Calculations on CuIr2Ba (space group Cm) with GGA-PBEsol yield a volume of 22.2 Å³/atom.